Computed values

## fluorite-type AuGa2, r2SCAN-relaxed structure
r²SCAN + Boltzmann transport with a constant mean free path results
remark: not checked against measurements
three-axis average of the transverse orbital MR at a field-mean free path product of 100 T nm: 0.89 %
three-axis average of the transverse orbital MR at a field-mean free path product of 1000 T nm: 25 %
longitudinal orbital magnetoresistance Δρ/ρ at Bℓ = 100 T nm, averaged over three axes: 0.60 %
longitudinal orbital magnetoresistance Δρ/ρ at Bℓ = 1000 T nm, averaged over three axes: 17 %

## gas-phase dissociative electron attachment e⁻ + InH(NEtMe) → InH⁻ + NEtMe
PBE0-D3(BJ)//ωB97X-D3(BJ) results
remark: not checked against measurements
thermochemical reaction threshold ΔE(0 K): 0.68 eV

## gaseous GeH4, name: germane
CCSD(T)//ωB97X-D3(BJ) results
remark: not checked against measurements
adiabatic ionisation energy to the rearranged cation: 10.39 eV

## the gas-phase dissociation MnCpF⁻ → MnCp⁻ + F
ωB97M-V//ωB97X-D3(BJ) results
remark: not checked against measurements; a ground state's spin is unsure; the ion may have a lower form
energy change on dissociation at 0 K: 4.95 eV

## BPSG with an atomic ratio B:P:Si = 3:2:14 (modeled as Si28B6P4O75), reaction P-O + HF → P-F + H-O of one molecule with one P-O bond, at a single typical bond 1.57 Å long, where the attacked phosphorus has 4 P–O bonds and the leaving oxygen has 1 O–P and 1 O–Si bonds 134° apart
r²SCAN on r²SCAN+rVV10 geometries results
remark: the same calculation in r2SCAN+rVV10 missed its lab check on reaction energies; the glass is a bond-switching model
energy change on reaction, starting from the free gas and the gas-free glass (negative when favoured): -0.13 eV

## H_O in a-GaZnO (Ga:Zn = 1:5), averaged over sites
HSE06 + transition-state theory with r²SCAN prefactors results
remark: a learned potential made the glass; not checked against measurements
lg(k/s⁻¹) at 100 °C of the lowest-barrier reaction turning metal-bound H into hydroxyl, q = +1: -3.9
lg(k/s⁻¹) at 250 °C of the lowest-barrier reaction turning metal-bound H into hydroxyl, q = +1: 1.0
lg(k/s⁻¹) at 400 °C of the lowest-barrier reaction turning metal-bound H into hydroxyl, q = +1: 3.7

## hydroxylated (0001) face of wurtzite-phase ZnO with bridging OH at an areal density of 5.6 nm⁻², band of the symmetric C-H stretch of CH3 bonded to Si (3 modes per cell) at the reacting site after the step O-H* + SiMe3(NMe2) → O-SiMe3* + HNMe2, slab model with a cell area of 1.1 nm²
DFT-PBEsol results
remark: such values missed their lab check in r2SCAN+rVV10; the slab has an unscreened polarization field; the product may have lower forms
intensity-weighted centroid of the harmonic frequencies: 2932 cm⁻¹

## methylated amorphous SiO2 with 2.8 Si-CH3/nm² and 1.4 OH/nm² (model of SiOCH), reaction CH3O3S* + H2 → MeSO3H + H* at a full inhibitor layer of methanesulfonic acid (bound by MeSO3H + OH* → CH3SO3* + H2O; 0.7 per nm²), 1.45 nm² periodic slab model
r²SCAN+rVV10 results
remark: one patch of a glass that a learned potential made; the slab may have a lower form
q_Bader of the reacting Si atom at the transition state: 3.27 e

## nitrogen dangling bond backed by two silicon atoms in the vicinity of the interface between a nitrided SiO2 film and (001)-oriented silicon, 1.9 Å into the amorphous SiO2 from interface 2, total charge -1, reaction: N-H + H in a bond of the channel → bare N + H2
DFT-HSE06 results
remark: one path at one site in one model; the bonds that change differ from those named; not checked against measurements
forward activation energy: 1.23 eV
backward barrier: 0.12 eV
reaction energy, ΔE: 1.11 eV

## Ru(0001), with a quarter layer of O in hcp hollows (2×2), Al atom (in C2H6Al; bonded to 2 C, and to O and 2 Ru of the surface) of reacted AlMe3 (split into C2H6Al (on O and Ru) and CH3 (on Ru)), coverage 0.99 per nm²
RPBE ΔSCF on r²SCAN+rVV10 geometries results
remark: its lab check passed, but had no case like this; its calibration, in a metal, may not carry over; other products may be lower
Al 2p3/2 binding energy (referenced to the Fermi level, calibrated to one measured line): 72.89 eV

## gadolinium and tantalum co-doped HfO2, monoclinic P21/c polymorph, 3.12% and 3.12% of cation sites respectively, unstressed, disorder represented by a single Hf30GdTaO64 quasirandom cell
r²SCAN+rVV10 results
effective number of nearest neighbors of Gd: 6.8
average bond distance of Gd to its bonded neighbors: 2.273 Å
effective number of nearest neighbors of Hf: 6.7
average bond distance of Hf to its bonded neighbors: 2.127 Å
effective number of nearest neighbors of Ta: 6.6
average bond distance of Ta to its bonded neighbors: 2.044 Å

## CoSi (P2_13), Si-on-Co antisite defect
PBEsol + dilute-defect thermodynamics with r²SCAN vibrations results
remark: not checked against measurements; the vibrations' electronic state is unsure
log₁₀ of the thermal-equilibrium defect concentration per lattice site at 400 °C at exact stoichiometry: -26.9
log10 of the equilibrium defect site fraction (per lattice site) at 400 °C, 0.2 at.% Co excess: -34.0
log10 of the equilibrium defect site fraction (per lattice site) at 400 °C, 0.2 at.% Si excess: -12.6

## non-crystalline Si3N4 functionalized with NH2 at 4.3 groups/nm² and NH at 4.3 groups/nm², C atom (in C6H10; bonded to 2 H and 2 C; one of 2 alike) of reacted 3-hexyne (inserted into a surface Si-N bond), coverage = 0.86/nm2
r²SCAN+rVV10 results
remark: one small patch, and a learned potential made the glass; the surface is metastable, as it has a lower form; other products may be lower
interatomic distance between bonded C and H atoms: 1.10 Å
C-C bond length (min): 1.51 Å
longest C–C bond length: 1.53 Å
height above the topmost non-hydrogen atom of the adsorbate-free surface: 0.8 Å

## gamma-InSe (R3m), interstitial Ru
G0W0 from r²SCAN + r²SCAN+rVV10 relaxation energies results
remark: a lower state may be missing; less sure for a partly filled d or f shell; a charge may not be stable; not converged with the cell's size; not checked against measurements
(0/−1) level relative to the valence band maximum: 1.41 eV

## tetragonal ZrO2 (P42/nmc), epitaxially strained to the (011) plane of the polar phase at -3% biaxial strain, in its own lowest-energy orientation
r²SCAN+rVV10 results
remark: this method missed its lab check
⟨ε^S⟩, static relative permittivity: 33.4
static relative permittivity perpendicular to the film plane, strain held fixed, 4-fold axis inclined about 45° to the normal: 36.0
smallest principal component of the clamped static dielectric tensor: 17.3
intermediate principal static κ at fixed strain: 36.8
greatest principal value of the static relative permittivity tensor at zero strain change: 46.1

## interstitial O in a-InGaZnO4 at a reduced density of 4.75 g/cm³, at a site where it rests at charge 0 as a peroxide ion, with O bonded to Zn at 1.96 Å, Ga at 2.13 Å, and O bonded to Zn at 2.02 Å, In at 2.16 Å
DFT-HSE06 results
remark: a learned potential made the glass; not checked against measurements, and a related check on crystals missed; a single hole may be bound too weakly; one site in one model
effective correlation energy U_eff: 0.23 eV

## [Cr(NH3)3(H2O)3]³⁺(aq), six-coordinate octahedral, total spin 3/2
B3LYP-D4/C-PCM with no outer waters results
highest harmonic vibrational frequency: 3786 cm⁻¹

## OH on Te's site in free-standing monolayer 2H-MoTe2
DFT-HSE06 results
upper limit of the stable charge-state range: 1 e
lowest stable charge state: -1 e

## 4H-SiC(0001), with one H on each top Si atom, etch step (*C)3SiH + NF2(g) → (*C)3Si• + NHF2(g) (NF2• taking H), 0.98 nm² cell
rev-vdW-DF2//r²SCAN+rVV10 results
remark: r2SCAN+rVV10 missed its lab check on barriers; on the hexagonally stacked one of this polytype's two terraces; semilocal DFT tends to lower or remove radicals' barriers
activation energy from the adsorbed state: 0.56 eV
E(TS) − E(separated reactants): 0.46 eV
reverse barrier from the adsorbed products: 0.11 eV
overall barrier height (greatest energy of any state above any preceding one, desorption steps included): 0.69 eV

## amorphous HfO2 with 6.7 OH per nm², reaction Hf(NMe2)4 → HfC8H24N4(H)* (in which the surface's O-H bond parts, with what it took from the surface in brackets; Hf(NMe2)4 = tetrakis(dimethylamido)hafnium) at a full inhibitor layer of ethanol (bound by EtOH + OH* → C2H5O* + H2O; 5.9 per nm²), 1.19 nm² cell, gas at 10 Pa
transition-state theory on r²SCAN+rVV10 results
remark: not checked against measurements; a product has no bond to the surface, and might desorb; one patch of a glass that a learned potential made; the product can fall back, so it assumes a further step that takes 1 s; with estimated vibrations
log10(net TOF / s⁻¹) at 150 °C, without competing reactions: -32.9
log10(net TOF / s⁻¹) at 250 °C, without competing reactions: -30.6
log10(net TOF / s⁻¹) at 350 °C, without competing reactions: -29.0

## amorphous 3:1:1 indium-gallium-zinc oxide, O atom (bonded to 3 In; to 4 In without the defect; 3.21 Å from the defect) at an O vacancy holding two H (charge +2; as one H on metal and a hydroxyl; the missing O was bonded to 3 In and 1 Ga; nearest metals Ga at 1.7 Å, In at 2.3 Å, In at 2.6 Å, In at 2.9 Å and In at 3.3 Å)
LAK on r²SCAN geometries results
remark: such values missed their lab check; a learned potential made the glass
¹⁷O QCC (C_Q): -5.18 MHz

## 5-layer stack of WSe2 in AbA BcB CbC BcB AbA stacking, site order: bottom to top, uppercase = anion
optB86b-vdW results
remark: not checked against measurements
atom-averaged electrostatic potential of layer 2 minus that of layer 1 (counting from the bottom): -40.3 mV
atom-averaged electrostatic potential of layer 3 minus that of layer 2 (counting from the bottom): -0.9 mV
atom-averaged electrostatic potential of layer 4 minus that of layer 3 (counting from the bottom): 0.9 mV
atom-averaged electrostatic potential of layer 5 minus that of layer 4 (counting from the bottom): 40.3 mV

## gallium-doped tetragonal Hf0.5Zr0.5O2 (space group P42/nmc) with Ga on 6.25% of its cation sites and compensating vacancies on 1.56% of its O sites, in-plane cell vectors of the polar phase's (111) plane scaled by -1% biaxial strain, own orientation of lowest energy, one special quasi-random Hf15Zr15Ga2O63 cell
r²SCAN+rVV10 results
remark: the tetragonal cell is distorted, and is tetragonal only on average
effective number of nearest neighbors of O: 3.2
average bond distance of O to its bonded neighbors: 2.117 Å

## one adsorbed Ir atom at an A-type step (square microfacet) of Ir(111) with an alternating Ir–Ge step edge
DFT-PBEsol results
remark: the adatom is metastable, as it's lower once it enters or rearranges the surface; the added element's arrangement is assumed
step-foot site energy referenced to the terrace: -1.561 eV

## aqueous [SnCl3]⁻, trigonal pyramidal, singlet
ωB97M-V/SMD//B3LYP-D4 with no outer waters results
IAO partial charge of Sn: 0.79 e
average intrinsic atomic orbital (IAO) charge per Cl ligand: -0.60 e

## fluorinated alpha-Al2O3(0001), 10.2 F/nm², ligand transfer F* + SiHCl(CH3)2 → Cl* + SiHF(CH3)2, which hands Cl to a top Al atom (originally bonded to 2 O and 2 F), in-plane supercell area: 1.37 nm2
r²SCAN+rVV10 results
remark: the starting site has a lower form
zero-point energy contribution to the activation energy from the adsorbed state: 0.00 eV
ZPE correction to the transition-state energy (vs. separated reactants): 0.02 eV
ZPE correction to the adsorption energy before reaction: 0.03 eV
ΔZPE of reaction (separated reactants → separated products): 0.00 eV

## amorphous 1:3:6 indium-gallium-zinc oxide, Zn atom (neighbours O at 1.91, 1.94, 1.96 and 2.02 Å; nearest metal Zn at 2.91 Å; 3.95 Å from the defect) at interstitial H (charge 0; as H on metal; nearest metals Zn at 1.7 Å, Zn at 1.7 Å, Zn at 2.6 Å, Zn at 3.3 Å and Ga at 3.4 Å)
DFT-r2SCAN results
remark: a learned potential made the glass; the structure isn't a minimum in HSE06; the isotropic part lacks core polarization; this form is never the stable one in HSE06
isotropic ⁶⁷Zn hyperfine coupling constant: -16.4 MHz
principal value of A(⁶⁷Zn) with the smallest magnitude: -12.7 MHz
intermediate-magnitude principal value of the ⁶⁷Zn hyperfine tensor: -15.7 MHz
⁶⁷Zn HFC tensor principal value of greatest magnitude: -20.9 MHz

## amorphous 1:1:2 indium-gallium-zinc oxide, O atom (bonded to 1 Ga and 2 Zn; 1.86 Å from the defect) at an O vacancy holding two H (charge +2; as one H on metal and a hydroxyl; the missing O was bonded to 2 In and 2 Zn; nearest metals Zn at 1.8 Å, In at 2.1 Å, In at 2.4 Å, Zn at 3.0 Å and Ga at 3.4 Å)
LAK on r²SCAN geometries results
remark: such values missed their lab check; a learned potential made the glass
¹⁷O QCC (C_Q): 5.13 MHz

## C in place of one Rh atom 3.7 Å below the Rh(100) surface, C relaxes off the site
rev-vdW-DF2 results
remark: this method missed its lab check on pure metals
substitutional incorporation energy (C supplied by gaseous CH4 minus 2 H2, displaced Rh going to crystalline Rh): 3.58 eV

## sublimation Ga2(C7H10NO)2(Me)4(s) → Ga2(C7H10NO)2(Me)4(g) (C7H10NO has SMILES [O-]N=C1CC2CCC1C2), C2/c phase, molecular solid, 2 formula units in each primitive cell
r²SCAN+rVV10//rev-vdW-DF2 results
remark: the same calculation in rev-vdW-DF2 missed its lab check on differences between like compounds
vibrationless sublimation energy Δ_subE at 0 K: 156.3 kJ/mol
estimated sublimation enthalpy ΔH_sub at 298 K (static ΔE_sub − 2RT): 151.3 kJ/mol

## the reaction SiHI2* → SiHI* + I* on Si-terminated TaSi2(10-12)
RPBE//rev-vdW-DF2 results
remark: no saddle, as the path falls straight to the products
top of the proposed energy profile, referenced to the adsorbed reactant: 0.03 eV

## Ir(111) substrate with a pseudomorphic Mo coating
rev-vdW-DF2 results
remark: the same calculation in r2SCAN+rVV10 missed its lab check on wetting
energy cost per film atom of growing monolayer 1 from strain-free bulk metal (negative when wetting is favoured): 0.00 eV
layer 2 addition energy per atom, relative to the equilibrium bulk metal: 0.28 eV
layer 3 addition energy per atom, relative to the equilibrium bulk metal: 0.35 eV
energy per unit area to cover the bare substrate with one monolayer taken from the bulk metal: -0.01 J/m2
monolayer binding energy per adatom, relative to atoms in vacuum, for the first ML (> 0 if bound): 6.76 eV
energy per atom to bury the first monolayer beneath the top substrate layer: -0.88 eV